Formula & Space group & System & Theory & Result \\
\hline
FeCo2B (011) surface & #62 & - & r2SCAN & electron work function 4.45 eV \\
Ra2MgO2F2 & #139 & - & r2SCAN & shear modulus of elasticity 30 GPa; modulus of elasticity in tension 80 GPa \\
GeSi4C5 & P63mc & B on C's site & r2SCAN+rVV10, against HSE06's band edges & donor ionisation energy (E_C − E_D) 2.60 eV; dopant acceptor ionisation energy from the valence-band edge 1.06 eV; depth of the defect's deepest level from the nearer band edge 1.06 eV \\
Ag2BeSiSe4 & #82 & - & r2SCAN & net spin moment 0.00 μB/atom \\